{"formula": "PuGeF7", "sg": "P2_1", "xc": "r2SCAN+U", "calculated minimum direct band gap [eV]": 1.85, "calculated Eg^SOC [eV]": 1.76}
{"formula": "dihafnium silicide", "sg": "Pnma", "xc": "r²SCAN", "density of states at the Fermi level [per eV per atom]": 0.76}
{"formula": "SrCoGe", "sg": "P4/nmm", "xc": "r2SCAN+rVV10", "rigidity modulus [GPa]": 24.4, "elastic modulus (E) [GPa]": 57.2, "ν": 0.17, "volumetric mass density [g/cm³]": 5.06, "incompressibility K [GPa]": 25.1, "universal anisotropy": 2.0}
{"formula": "CaMg11Pd", "sg": "C2/m", "xc": "r²SCAN", "mean Bader effective charge QB of Ca [e]": 1.33, "mean Bader effective charge QB of Pd [e]": -5.94}